r2SCAN on r2SCAN+rVV10 geometries run on pristine Mo(110), surface Mo atom (bonded to 10 Mo, and to Cl and Ge of the adsorbate; 0.1 Å above the adsorbate-free surface's top heavy atom; one of 3 alike) beside reacted GeCl4 (split into Ge (on Mo) and 4 × Cl (on Mo)), adsorbed at an areal density of 0.89/nm² (remark: other products may be lower) finished: Bader charge of Mo (ground state) = 0.27 e, Bader charge of Mo (with the core hole, counting its charge) = -0.18 e, range of the initial-state Mo 3d5/2 shifts over the like atoms (highest less lowest) = 0.08 eV